First-principles data

Compound; Case; Functional; Zero-point correction to the reaction energy (from the separated reactants to the separated products) [eV]
silicon (100) surface in the 2×1 reconstruction with one chlorine atom at each end of every dimer; etch step (*Si)2(*SiCl)Si• + FNO(g) → (*Si)2(*SiCl)SiF + NO(g) (the dangling bond taking F from FNO), lateral cell size: 1.18 nm²; r2SCAN+rVV10; 0.00